Simulation summary

crystal  case  functional  remark  result
pristine W(110)  ordered monolayer of the carboxylic acid C11H5F17O2 (R-COOH → RCOO* + ½ H2, R = 1H,1H,2H,2H-perfluorodecyl)  optB88-vdW on rev-vdW-DF2 geometries  not checked against measurements; a small difference, which magnifies errors; at one density or more, a carboxylate has bent over, and binds through its carbon too  differential reaction energy per molecule from 2.83 to 3.54 molecules/nm² (negative = favorable) -3.0 eV
beta-trisilicon tetranitride  Sn on the Si site, charge -1, spin 1/2, about Cs symmetry, nucleus: Si with 4 N at 1.69 to 1.77 Å, 3.0 Å from the atom with the most spin, mean of 2 alike  r²SCAN on HSE06 geometries  this charge is never the stable one; the isotropic part lacks core polarization  isotropic HFCC of ²⁹Si -2.20 MHz; ²⁹Si anisotropic hyperfine parameter b (with A∥ = a + 2b) -0.93 MHz
aqueous half-reaction [CrF4(H2O)2]⁻ + e⁻ ⇌ [CrF4(H2O)]²⁻ + H2O  -  ωB97M-V/SMD//B3LYP-D4 with 12 explicit outer waters  the method's mean absolute error on like measurements is 0.19 V  standard reduction potential E° versus the standard hydrogen electrode -1.00 V
aqueous conversion of [VOCl2(H2O)3]⁺ (distorted octahedral, singlet) to [VOCl2(H2O)2]⁺ (square pyramidal, singlet)  liquid water as the balancing species  PBE0-D3(BJ)/SMD//B3LYP-D4 with no outer waters  not checked against measurements  change in standard Gibbs free energy at 25 °C 13.4 kJ mol⁻¹